Simulation summary

Formula  Symmetry  System  Theory  Remark  Ionization potential [eV]  measured
orthorhombic LaCN2F(100) surface  Cmcm, No. 63  7.7 Å film  r2SCAN+SOC  -  5.27  -
monoclinic Ba2SiO2S2(010) surface  P21/m, No. 11  9.1 Å film  DFT-r2SCAN  -  5.69  -
monoclinic ordered Ga0.5Al0.5N(010) surface  Cm, No. 8  6.3 Å film  DFT-r2SCAN  -  6.06  -
RbScS2  R-3m  (11-20) surface, 11.4 Å film  WC  -  4.01  -
rhombohedral AcTlSe2(11-20) surface  R-3m, No. 166  9.0 Å film  DFT-PBEsol  -  4.22  -
monoclinic Bi2Te2Se(100) surface  P21/m, No. 11  12.3 Å film  LAK  -  5.10  -
ZrPt4S5Se5  Cm  sheet, 2 layers  r2SCAN+D3(BJ)-ATM  doubtful  5.81  -
Sc2BiSbTe6  Pm  sheet, 1 layer  DFT (LDA)  doubtful  5.98  -
Mo5Se8Te2  -  neutral Te-on-Se antisite (site 4 of 8) in a sheet, 30-atom cell  HSE06@PBE  doubtful  5.18  -
Zn3Sb2  P-1  (100) surface, 16.9 Å film  DFT-HSE06  -  4.70  -
tetragonal Li2O(001) surface  P42/mnm, No. 136  9.2 Å film  DFT-HSE06  -  5.79  -
corundum-type In2O3(0001) surface  R-3c, No. 167  4.9 Å film  LAK  -  5.69  In2O3 (Ia-3): ionisation energy = 8.15 eV
monoclinic ordered Sn0.5Ge0.5Se2  P2/m, No. 10  2D sheet, 2 layers  r2SCAN+rVV10  -  6.07  -
orthorhombic SnO(010) surface  P212121, No. 19  13.6 Å film  DFT-PBEsol  -  5.00  SnO (P4/nmm): ionisation energy = 4.65 eV (film, p-type, measured in air, photoelectron spectroscopy in air)
tetragonal La2Zr2O5Te2(101) surface  I4/mmm, No. 139  4.1 Å film  N12  -  3.86  -
GeSi2O6  C2/c  (010) surface, 11.1 Å film  DFT-PBEsol  -  6.31  -
trigonal ordered Ga0.25Al0.75P0.75As0.25(11-20) surface  P3m1, No. 156  9.7 Å film  HISS  -  6.32  -
rhombohedral ordered Cd0.4Hg0.2Zn0.4Se(11-20) surface  R3m, No. 160  6.3 Å film  DFT-r2SCAN  -  5.84  -
tetragonal MgCu2SiS4(100) surface  I-42m, No. 121  8.1 Å film  DFT-r2SCAN  -  5.48  -
orthorhombic ordered HfS0.5Se1.5  Pmn21, No. 31  2D sheet, 2 layers  DFT (LDA)  doubtful  5.77  -
trigonal Sn3As2S6(10-11) surface  P-3, No. 147  4.4 Å film  HISS  -  5.13  -
HPN2  P212121  (100) surface, 9.3 Å film  WC  -  5.92  -
BaTiF6  R-3m  (11-20) surface, 3.7 Å film  vdW-DF3-opt2  -  9.10  -
orthorhombic BaCrO4(100) surface  Cmcm, No. 63  7.7 Å film  r2SCAN+rVV10  -  7.39  -